compound	case	theory	remark	closest-contact distance between adsorbate F and surface Ta atoms not bonded to each other [Å]	largest C-F bond length change, adsorbed minus free molecule [Å]
CF4 on an otherwise clean Ta(110) surface	molecular adsorption, coverage 0.81 nm⁻²	r2SCAN+rVV10	the program warned about an electronic state	3.61	0.002